First-principles data

Rh3BaGe2 in P6/mmm by r2SCAN (remark: has imaginary modes) → most imaginary phonon frequency -68 cm-1, highest phonon frequency 276 cm-1